compound & space group & case & functional & remark & result \\
\hline
CoAl & Pm$\bar{3}$m & interstitial S (S$_{i}$) diffusion & RPBE on rescaled r²SCAN geometries & not checked against measurements; run without spin, though r2SCAN would give the crystal moments; the small cell strains the interstitial, raising its energy; the small cell strains the saddle, raising its energy & migration energy for three-dimensional diffusion excluding zero-point energy 0.54 eV; energy barrier to diffusion in 3D with zero-point vibrational energy from r2SCAN 0.52 eV \\
Al3Sc & Pm-3m & P migration by the interstitial mechanism & RPBE on rescaled r²SCAN geometries & not checked against measurements & migration energy for three-dimensional diffusion excluding zero-point energy 1.55 eV; energy barrier to diffusion in 3D with zero-point vibrational energy from r2SCAN 1.55 eV \\
TiN & Fm-3m & Ar migration by the interstitial mechanism, at rest Ar takes a site of N and pushes that atom out & PBEsol on rescaled r²SCAN geometries & not checked against measurements; the small cell strains the interstitial, raising its energy; the small cell strains the saddle, raising its energy & migration energy for three-dimensional diffusion excluding zero-point energy 1.77 eV; energy barrier to diffusion in 3D with zero-point vibrational energy from r2SCAN 1.77 eV \\
RuAl & Pm$\bar{3}$m & interstitial Cl (Cl$_{i}$) diffusion & PBEsol on rescaled r²SCAN geometries & not checked against measurements; the small cell strains the saddle, raising its energy & migration energy for three-dimensional diffusion excluding zero-point energy 1.40 eV; energy barrier to diffusion in 3D with zero-point vibrational energy from r2SCAN 1.38 eV \\
Al & Fm$\bar{3}$m & interstitial B (B$_{i}$) diffusion & r²SCAN & this method missed its lab check on diffusivities & migration energy for three-dimensional diffusion excluding zero-point energy 1.05 eV; ZPE-corrected migration barrier for 3D diffusion 1.02 eV \\
Ir & Fm$\bar{3}$m & interstitial Cl (Cl$_{i}$) diffusion & PBEsol on rescaled r²SCAN geometries & not checked against measurements; the small cell strains the interstitial, raising its energy; the small cell strains the saddle, raising its energy & migration energy for three-dimensional diffusion excluding zero-point energy 1.99 eV; energy barrier to diffusion in 3D with zero-point vibrational energy from r2SCAN 1.96 eV \\
AuAl$_{2}$ & Fm$\bar{3}$m & interstitial C (C$_{i}$) diffusion & r²SCAN & not checked against measurements & migration energy for three-dimensional diffusion excluding zero-point energy 0.96 eV; ZPE-corrected migration barrier for 3D diffusion 0.93 eV \\
RhSi & Pnma & H migration by the interstitial mechanism & RPBE on rescaled r²SCAN geometries & not checked against measurements & migration energy for three-dimensional diffusion excluding zero-point energy 0.45 eV; energy barrier to diffusion in 3D with zero-point vibrational energy from r2SCAN 0.48 eV \\
Rh & Fm-3m & H migration by the interstitial mechanism & r²SCAN+rVV10 on rescaled r²SCAN geometries & the same calculation in r2SCAN missed its lab check on activation energies & migration energy for three-dimensional diffusion excluding zero-point energy 0.41 eV; energy barrier to diffusion in 3D with zero-point vibrational energy from r2SCAN 0.48 eV \\
Cu & Fm$\bar{3}$m & interstitial B (B$_{i}$) diffusion & r²SCAN & this method missed its lab check on diffusivities & migration energy for three-dimensional diffusion excluding zero-point energy 0.95 eV; ZPE-corrected migration barrier for 3D diffusion 0.92 eV \\
W & Im-3m & F migration by the interstitial mechanism & r²SCAN+rVV10 on rescaled r²SCAN geometries & not checked against measurements & migration energy for three-dimensional diffusion excluding zero-point energy 0.35 eV; energy barrier to diffusion in 3D with zero-point vibrational energy from r2SCAN 0.32 eV \\
NiAl & Pm$\bar{3}$m & interstitial Ar (Ar$_{i}$) diffusion & r²SCAN & not checked against measurements; the small cell strains the interstitial, raising its energy; the small cell strains the saddle, raising its energy & migration energy for three-dimensional diffusion excluding zero-point energy 0.18 eV; ZPE-corrected migration barrier for 3D diffusion 0.16 eV \\